Simulation summary

the second variant of the (10-15) grain boundary in ruthenium with oxygen occupying interstice 2 and substituting for both the loosely packed and the tightly packed host atom was studied in PET-MAD (a learned potential), where its segregation energy per defect equals -1.52 eV, its boundary energy equals -0.478 J/m² and its excess volume equals 1.24 Å.
Within HSE06 + SOC, Si0.5Ge0.5 contacted by amorphous Ti0.33(Si,Ge)0.67 (sample 3) with As in place of Ge at site 3 of plane 3 (neighboring atoms: 3 Ge, 1 Si) is found to have a segregation energy from the bulk of -0.469 eV and a shift of the electron barrier of -0.847 eV.
Within BEEF-vdW (VASP), oxygen on Rh(111), after 3.5 L of O2 at 300 K is found to have an adsorption energy of the last O atoms of -1.69 eV and a mean O adsorption energy of -1.74 eV.
the Mo Σ9(221) grain boundary (structure 2) was studied in r²SCAN, where its boundary energy equals 2.32 J/m², its excess volume equals 0.255 Å and its specific resistance equals 0.9353 fΩ m².
the S hop across Si-O-Si unit no. 28 (140°), along Si(IV)-O-Si(IV), in SiO2 glass (model A) was studied in HSE06 (CP2K, on relaxed structures), where its energy change in the hop equals 0.231 eV and its migration barrier equals 0.753 eV.
B for Si in the film (site 7, with 4 Ti, 2 Ge and 2 Si as neighbours) at a contact of amorphous Ti0.33(Si,Ge)0.67 on Si0.5Ge0.5, sample 4 was studied in a tunnelling model on HSE06 + SOC, where its log10 of the contact resistivity in Ω cm² equals -8.66.
Within PET-MAD (a learned potential), O hopping along Si⁰-Sn(for Si³⁺)-GeH2(for O) at a Si(111)/SiO2 interface, model E (entry 33: Si-Si 2.43 Å, Si-O-Si 131°) is found to have an energy change in the hop of 0.540 eV and a migration barrier of 1.58 eV.
interfacial Sb hopping in Si(111)/SiO2 (model A, path Si⁰-Si¹⁺-O, entry 40: r(Si-Si) = 2.33 Å, θ(Si-O-Si) = 140°) was studied in PET-MAD (a learned potential), where its energy change in the hop equals -0.500 eV and its migration barrier equals 0.949 eV.